Calculated properties

amorphous Ga-Zn oxide (Ga:Zn = 5:1), Ga atom (bonded to 5 O; 3.23 Å from the defect) at interstitial H (charge -1; as a hydroxyl; nearest metals Ga at 2.4 Å, Ga at 2.5 Å, Ga at 2.9 Å, Ga at 3.0 Å and Ga at 3.2 Å) | LAK on r²SCAN geometries (remark: such values missed their lab check; a learned potential made the glass; metals trap two of the electrons; includes a lasting rearrangement of the glass) | quadrupole coupling C_Q of ⁷¹Ga 20.4 MHz